Simulation summary

Mg2In2Te5 (space group P-3m1); r²SCAN+rVV10; effective mass of conduction electrons within the a–b plane 0.15 m_e; electron effective mass along c 0.17 m_e
Sr3SeS2 (space group Immm); r²SCAN+rVV10; me* along b 0.39 m_e; conduction-band effective mass along a 0.42 m_e; electron effective mass along c 0.42 m_e
FrLa(CO3)2 (space group C2/c); DFT (r2SCAN); electron eff. mass (5° off the (100) normal) 1.5 m_e; me* along b 3.7 m_e; conduction-band effective mass at 5° from the c axis 4.0 m_e
Cr2W3O12 (space group R-3); r²SCAN+U; effective mass of conduction electrons within the a–b plane 15 m_e; electron effective mass along c 29 m_e
C12H12F3NO3S (space group P1); r²SCAN+rVV10; conduction-band effective mass along a 2.9 m_e
alpha-Hg2MoO4 (space group C2/c); r²SCAN+rVV10; electron effective mass at 23° from c* 0.26 m_e; me* along b 1.5 m_e; effective mass of electrons in the [10−1] direction 3.5 m_e
ordered K0.8Na0.2H (space group R-3m); DFT (r2SCAN); effective mass of conduction electrons within the a–b plane 0.51 m_e; electron effective mass along c 0.60 m_e
AgAsSe3F6 (space group C2/m); r²SCAN+rVV10; electron eff. mass (41° off the (100) normal) 1.3 m_e; me* along b 1.3 m_e; conduction-band effective mass at 41° from the c axis 2.7 m_e
BaLa2O4 (space group Cmcm); DFT (r2SCAN); conduction-band effective mass along a 0.57 m_e; me* along b 0.74 m_e; electron effective mass along c 1.2 m_e
K3NiPd3O8 (space group C2/m); r²SCAN+U; me* along b 1.7 m_e; conduction-band effective mass at 8° from the c axis 2.8 m_e; electron eff. mass (8° off the (100) normal) 13 m_e
VI2 (space group R-3m); r²SCAN+U+rVV10; effective mass of conduction electrons within the a–b plane 2.1 m_e; electron effective mass along c 15 m_e
Sr3YRhO6 (space group R-3c); DFT (r2SCAN); effective mass of conduction electrons within the a–b plane 6.1 m_e; electron effective mass along c 3.9 m_e
CsAs2Se3 (space group Pnma); r²SCAN+rVV10; me* along b 0.41 m_e; electron effective mass along c 0.66 m_e; conduction-band effective mass along a 0.79 m_e
Zn2Sn3O8 (space group C2/m); DFT (r2SCAN); conduction-band effective mass at 2° from the c axis 0.24 m_e; me* along b 0.25 m_e; electron eff. mass (2° off the (100) normal) 0.27 m_e
K6AuBr5 (space group C2/m); r²SCAN+rVV10; electron effective mass at 20° from c* 1.2 m_e; electron effective mass along a direction 20° from [100] 1.6 m_e; me* along b 1.8 m_e
Cs3Bi2Br9 (space group P-3m1); r²SCAN+rVV10; effective mass of conduction electrons within the a–b plane 0.34 m_e; electron effective mass along c 0.74 m_e